{"compound": "α-cristobalite SiO2(101) with 4.9 single silanols per nm²", "system": "O atom (in C6H15O6Si; bonded to C and Si; accepting an H bond from O; one of 3 alike) of the adsorbed product of the step O-Si(OEt)3* + O3 → O-Si(OEt)2(OCHMe-OOOH)* (earlier: Si(OEt)4 binds at O-H and loses OEt as EtOH), coverage 0.61 per nm²", "method": "PBEsol ΔSCF on r2SCAN+rVV10 geometries", "remark": "its lab check passed, but had no case like this; the product may have lower forms", "O 1s binding energy (referenced to the vacuum level of the adsorbate-free surface, calibrated to one measured line) [eV]": 538.48, "XPS chemical shift of O 1s from the substrate component [eV]": 0.54}
{"compound": "ZnO(0001) (wurtzite, hydroxylated, 5.6 bridging OH/nm²)", "system": "surface O atom (bonded to Zn, and to Si of the adsorbate; accepting an H bond from O; 0.6 Å above the adsorbate-free surface's top heavy atom) beside reacted SiH2I2 (split into SiH2 (on O) and 2 × I (on Zn)), coverage 0.92 per nm²", "method": "PBEsol ΔSCF on r2SCAN+rVV10 geometries", "remark": "its lab check passed, but had no case like this; the slab has an unscreened polarization field; the slab's own field lowers the top's lines by roughly 0.2 eV against the substrate's; other products may be lower", "O 1s binding energy (referenced to the vacuum level of the adsorbate-free surface, calibrated to one measured line) [eV]": 533.89, "XPS chemical shift of O 1s from the substrate component [eV]": 0.36}
{"compound": "amorphous HfO2 with 6.7 OH groups/nm²", "system": "surface O atom (bonded to 3 Hf, and to Si of the adsorbate; 2.5 Å below the adsorbate-free surface's top heavy atom) beside intact adsorbed SiH2, coverage 0.84 per nm²", "method": "HSE06 ΔSCF on r2SCAN+rVV10 geometries", "remark": "its lab check passed, but had no case like this; one small patch, and a learned potential made the glass; at best metastable, as a reacted form is lower; a bond of the surface opens", "O 1s binding energy (referenced to the vacuum level of the adsorbate-free surface, calibrated to one measured line) [eV]": 535.14, "XPS chemical shift of O 1s from the substrate component [eV]": 0.79}
{"compound": "amorphous Al2O3 surface at a coverage of 7.2 F atoms per nm²", "system": "O atom (bonded to H and O, and to Al of the surface) of intact adsorbed H2O2, coverage 0.90 per nm²", "method": "HSE06 ΔSCF on r2SCAN+rVV10 geometries", "remark": "its lab check passed, but had no case like this; one small patch, and a learned potential made the glass; the surface is metastable, as it has a lower form; a bond of the surface opens; less sure, as electrons probably drifted into a level that the hole pulls down", "O 1s binding energy (referenced to the vacuum level of the adsorbate-free surface, calibrated to one measured line) [eV]": 542.37, "XPS chemical shift of O 1s from the substrate component [eV]": 4.65}
{"compound": "hydroxylated monoclinic ZrO2(001), with 7.5 bridging OH per nm²", "system": "surface O atom (bonded to H and 2 Zr, and to Zr of the adsorbate; level with the adsorbate-free surface's top heavy atom) beside the adsorbed product of the step O-H* + Zr(NEtMe)4 → O-Zr(NEtMe)3* + HNEtMe, coverage 0.93 per nm²", "method": "r2SCAN ΔSCF on r2SCAN+rVV10 geometries", "remark": "its lab check passed, but had no case like this; the product may have lower forms", "O 1s binding energy (referenced to the vacuum level of the adsorbate-free surface, calibrated to one measured line) [eV]": 536.86, "XPS chemical shift of O 1s from the substrate component [eV]": 1.84, "O 1s CLS in the initial-state approximation, relative to the substrate peak [eV]": 0.86, "screening component of the substrate-referenced oxygen 1s binding-energy shift [eV]": 0.98}
{"compound": "hydroxylated β-Ga2O3(010) (5.8 terminal OH/nm², 5.8 bridging OH/nm²)", "system": "O atom (in C5H7O2; bonded to C, and to Ga of the surface; accepting an H bond from O) of reacted acetylacetone (enol) (split into C5H7O2 (on Ga) and H (on O)), coverage 0.73 per nm²", "method": "HSE06 ΔSCF on r2SCAN+rVV10 geometries", "remark": "its lab check passed, but had no case like this; other products may be lower", "O 1s binding energy (referenced to the vacuum level of the adsorbate-free surface, calibrated to one measured line) [eV]": 536.56, "XPS chemical shift of O 1s from the substrate component [eV]": 0.80}
{"compound": "clean (0001) surface of ruthenium", "system": "O atom (bonded to C and Si, and to Ru of the surface; one of 2 alike) of intact adsorbed (3-aminopropyl)triethoxysilane, coverage 0.63 per nm²", "method": "PBEsol ΔSCF on r2SCAN+rVV10 geometries", "remark": "its lab check passed, but had no case like this", "O 1s core-level binding energy relative to E_F (calibrated against one experimental peak) [eV]": 532.86}